Simulation summary

rev-vdW-DF2 run on reaction HI* → H* + I* on Si-terminated MnP-type RhSi(011) (axes b < a < c) precovered with 8.8 I per nm², 1.58 nm² cell (remark: the barrier may be too high, as the path starts above the reactants' lowest state; the barrier may be too low, as DFT didn't follow the whole path) finished: I-H bond length in the transition state (breaking bond) = 1.79 Å, magnitude of the TS imaginary frequency with the slab atoms held fixed = 119 1/cm, q_ads(TS), net Bader charge = -0.13 e, zero-point energy correction to the forward activation energy = -0.05 eV